Calculated properties

formula, space group, method, average volume per atom [Å³ per atom]
orthorhombic TaNb₂W₅, Cmmm, DFT (PBEsol), 16